First-principles data

Task: estimate the LAK result for YGaAl₂N₄ (No. 8).
Answer: hole effective mass (harmonic mean over directions) 1.712 m0

Task: estimate the r2SCAN meta-GGA result for Ca₂SrP₂O₈ (No. 166).
Answer: hole effective mass (harmonic mean over directions) 1.957 m0

Task: estimate the DFT (PBEsol) result for an ultrathin sheet of LaScGeI₂ (on the lattice of LaYGeI2).
Answer: hole effective mass (harmonic mean over directions) 0.425 m0

Q: What does WC give for an ultrathin sheet of CdSeMoO₆ (+3% biaxial strain in its plane)?
A: The hole effective mass (harmonic mean over directions) is 2.018 m0, the E_strain is 10.28 meV atom⁻¹ and the avg. in-plane σ2D (tension > 0) is 3.403 N/m.